When the reaction [C2H3O2]* + MoCl5 → Cl* + [C2H3O2]MoCl4* at a full inhibitor layer of acetic acid (bound by AcOH → C2H3O2* + ½ H2; 7.2 per nm²), less one molecule per cell, on clean (111) facet of Pt (slab cell with a surface area of 1.67 nm²) is calculated with optB88-vdW//r2SCAN+rVV10 (remark: not checked against measurements; the adsorbed precursor is ionized, so this holds only at about one per cell), the activation barrier (from the adsorbed state) is 0.85 eV.

When a Ga atom (bonded to 4 O; 3.26 Å from the defect) at an O vacancy holding two H (charge 0; as two H on metals; the missing O was bonded to 2 In and 1 Zn; nearest metals In at 2.0 Å, In at 2.4 Å, Zn at 3.2 Å, Ga at 3.3 Å and Ga at 3.6 Å) in amorphous-phase InGaZnO4 is calculated with r²SCAN (remark: not checked against measurements; a learned potential made the glass; with the core hole its sign may differ), the initial-state Ga 1s binding-energy shift (relative to its element's mean in the defect-free film) is -0.04 eV and the initial-state Ga 1s binding-energy shift (relative to the same atom without the defect) is -0.28 eV.